DFT results

ordered Sn0.25Si0.75 [Imm2], uniaxial strain ∥ [001]: -1.6% by mBEEF => average volume per atom 22.9 Å3/atom
ordered InSe2.5S0.5 [P1] by PET-OMAD-S+D3(BJ) (machine-learned potential) (remark: without LO-TO splitting) => ω_max(Γ) 303 1/cm
BaSrPt2O6 [Amm2] by GGA-PBEsol => bulk elastic modulus 156 GPa
Cd4MgBeS2Se4 [Cm] by PET-OMat-S (machine-learned potential) => E_f -0.74 eV/atom
Na3IF2 [P-3m1] by PET-MAD-S 1.6 (machine-learned potential) => bulk elastic modulus 31 GPa
Hf3SnSe8 [P-3m1] by rVV10 => average DOS within approximately ±0.4 eV of the Fermi level 0.264 states/eV per atom, mixing energy relative to SnSe2 and HfSe2 in the P-3m1 structure 37.61 meV per atom
MnNi3Ga2 [P-3m1], biaxial ε∥ = -0.75%, (0001) plane by r²SCAN (remark: without LO-TO splitting) => ω_max(Γ) 264 1/cm
ordered AlAs0.2Sb0.8 [R3m] by HSE => theoretical band-gap energy 1.06 eV
La2Ni3Ge [P-6m2] by GGA-PBEsol (remark: without LO-TO splitting) => ω_max(Γ) 250 1/cm
Ga7Sb5As2 [R3m], under an applied pressure of 4 GPa by HSE => theoretical band-gap energy 0.34 eV
Hf2ZrMoSi2 [Fmm2] by r²SCAN => dimensionless electron–phonon coupling λel-ph 0.468, conduction-electron mean free path at 300 K 3.654 nm
ordered Cs1.5Rb0.5Se [P-4m2], under an applied pressure of 0.5 GPa by r²SCAN (remark: without LO-TO splitting) => ω_max(Γ) 111 1/cm
ordered AlAs0.5Sb0.5 [P-4m2] by GGA-PBEsol => theoretical Eg (direct) 0.619 eV
Heusler FeCo2In by PET-OMat-S (machine-learned potential) => E_f 0.07 eV/atom
BiRhI6 [C2], uniaxial strain ∥ [100]: -1.5% by r2SCAN+D3(BJ) => a-axis length 7.198 Å, unit-cell parameter b 12.72 Å, cell length c 7.127 Å, density 5.783 g cm⁻³, mean NN distance 2.742 Å, min. I–1NN distance 2.690 Å
BiSb3SeTe5 [Cm] by r2SCAN+D3(BJ) => E_f -0.19 eV/atom
ordered CdS0.2Te0.8 [R3m], +1.6% strain along [1-100], no Poisson relaxation by GGA-PBEsol => E_strained − E_unstrained 1.672 meV per atom, σ (uniaxial, tension positive) 1.032 GPa
Ni2SnSb [R-3m] by MACE-MPA-0 (machine-learned potential) (remark: without LO-TO splitting) => ω_max(Γ) 160 1/cm
diantimony pentaselenide [C2/c] by r²SCAN => minimum optical phonon frequency ω_min at the Γ point (imaginary modes negative) 25.95 1/cm
CdSiPSb [I212121] by WC (remark: doubtful: it includes the strain energy of another functional's geometry) => E_f -0.01 eV/atom
CaAgZnSi2 [I-4m2] by PBEsol+SOC (remark: doubtful: it includes the strain energy of another functional's geometry) => E_f -0.36 eV/atom
Er2BiTe [R-3m] by GGA-PBEsol => density 9.146 g cm⁻³, mean NN distance 3.115 Å, a-axis length 4.413 Å, cell length c 21.67 Å, Er-site bond length averaged over the 6 nearest neighbours 3.123 Å
Ba2Rh2Al [R-3m] by GGA-PBEsol => E_f -0.45 eV/atom
CaLaCu [Cmcm] by r²SCAN => a-axis length 3.909 Å, unit-cell parameter b 21.23 Å, cell length c 4.482 Å, density 4.332 g cm⁻³, mean NN distance 3.014 Å